Within LDA, HgZn4Se4Te (#44) is found to have an isotropic aggregate V_S of 2.034 km/s and a Debye temperature from elastic wave velocities of 235.0 K.

Within LDA, Ca2SnGeSe4 (P2/m) is found to have an isotropic aggregate V_S of 2.709 km/s and a Debye temperature from elastic wave velocities of 308.3 K.

Within PET-OMAD-S (machine-learned potential), HgIn2TeSe3 (#8) is found to have an isotropic aggregate V_S of 1.543 km/s and a Debye temperature from elastic wave velocities of 165.0 K.

Within PBEsol, SnGe5S2Te4 (#8) is found to have an isotropic aggregate V_S of 2.191 km/s and a Debye temperature from elastic wave velocities of 247.7 K.

Within LDA, Sr5CaSn2O2 (#139) is found to have an isotropic aggregate V_S of 2.939 km/s and a Debye temperature from elastic wave velocities of 331.8 K.

Within PBEsol, LuScSi2O7 (#5) is found to have an isotropic aggregate V_S of 3.723 km/s and a Debye temperature from elastic wave velocities of 542.6 K.

Ti3VO6 (#146) was studied in PET-OMat-S (machine-learned potential), where its isotropic aggregate V_S equals 3.898 km/s and its Debye temperature from elastic wave velocities equals 590.8 K.

Within PBEsol, RbGaBrCl2 (#1) is found to have an isotropic aggregate V_S of 0.998 km/s and a Debye temperature from elastic wave velocities of 103.3 K.

Within PET-OMat-S (machine-learned potential), CsK3BeBi2 (#160) is found to have an isotropic aggregate V_S of 1.115 km/s and a Debye temperature from elastic wave velocities of 103.5 K.

Na2La4Ta2S11O (P1) was studied in MACE-MPA-0+D3(BJ) (machine-learned potential), where its isotropic aggregate V_S equals 2.279 km/s and its Debye temperature from elastic wave velocities equals 271.5 K.

Cs2NaGaI4 (#10) was studied in PBEsol, where its isotropic aggregate V_S equals 1.221 km/s and its Debye temperature from elastic wave velocities equals 115.8 K.

Sr3CaS3O (#123) was studied in PBEsol, where its isotropic aggregate V_S equals 3.288 km/s and its Debye temperature from elastic wave velocities equals 377.4 K.

Within EAM (force field), W3Ta4Mo5 (#44) is found to have an isotropic aggregate V_S of 2.709 km/s and a Debye temperature from elastic wave velocities of 355.0 K.

Te5Se (P1) was studied in PBEsol, where its isotropic aggregate V_S equals 1.839 km/s and its Debye temperature from elastic wave velocities equals 194.2 K.

Within PET-MAD-S 1.6+D3(BJ) (machine-learned potential), Mg2AsP7 (P1) is found to have an isotropic aggregate V_S of 3.629 km/s and a Debye temperature from elastic wave velocities of 443.9 K.

ZnCdInPN4 (#7) was studied in PBEsol, where its isotropic aggregate V_S equals 3.345 km/s and its Debye temperature from elastic wave velocities equals 482.3 K.